First-principles data

Crystal  Space group  System  Theory  Result
Ba3Sc2Cu2O5Se2  I4/mmm  -  r²SCAN  minimum optical phonon frequency ω_min at the Γ point (imaginary modes negative) 20.26 cm^-1; mean clamped-ion dielectric constant 5.634; direction-averaged n(0) 2.374
Ta10CoIr  C2/m  -  HSE06  electronic density of states near the Fermi level (within about 0.4 eV) 0.567 states/eV per atom; spin polarization ratio near the Fermi energy 6.02 %; maximum zone-centre phonon frequency ω_max of the modelled cell 212.9 cm^-1; maximum local spin moment 1.825 μB
GeSb4STe6  P-3m1  -  r2SCAN+rVV10  minimum optical phonon frequency ω_min at the Γ point (imaginary modes negative) 14.08 cm^-1
WTaMo4  Cmmm  -  r2SCAN-L  ΔEf -0.1 eV per atom
Cs2MgPbCl6  Fm-3m  -  PBEsol  incompressibility 30 GPa
PbB2HfSe6  R-3  -  r²SCAN  average volume per atom 25 A^3/atom
BaAu2SnSe4  I222  -  PET-MAD-S 1.6 (machine-learned potential)  minimum optical phonon frequency ω_min at the Γ point (imaginary modes negative) 23.58 cm^-1; average lattice thermal conductivity at 300 K 0.678 W/m-K; isotopically pure lattice thermal conductivity κ_pure at 300 K, averaged over x, y and z 0.680 W/m-K
ordered Al0.5Ga0.5S  Cm  -  rVV10  theoretical direct gap Eg,dir 1.642 eV
Na2AcYS4  P2/m  at 3 GPa  MS-PBEl  average volume per atom 24 A^3/atom
α-quartz germanium dioxide  P3121  -1.5% biaxial strain in the (0001) plane  r2SCAN+D3(BJ)  E(ε) − E(0) 1.482 meV/atom; half-trace of the in-plane stress tensor (compression negative) -1.212 GPa
K2CdZnF6  Fm-3m  -  DD-RSH-CAM  theoretical band gap 9.9 eV
Ba2GaTaO6  Fm-3m  -  evGW@r2SCAN  theoretical direct gap Eg,dir 6.395 eV
K2HSI  P21/m  -  r²SCAN  D_calc 2.499 g/cm^3; mean distance to the closest neighbouring atom 2.419 Å; lattice parameter along the a axis 6.900 Å; unit-cell edge length b 4.951 Å; unit cell dimension c 9.344 Å; conventional unit cell angle β 97.49 °
AgGa2AsTe2  I-4m2  -  PET-OMat-S (machine-learned potential)  average volume per atom 29 A^3/atom
ScPtP  F-43m  -  sX-LDA  theoretical direct gap Eg,dir 0.451 eV; hole effective mass (harmonic mean over directions) 0.118 mₑ
Hf3Zr3AuSn  R3  -  HSE06  average volume per atom 21 A^3/atom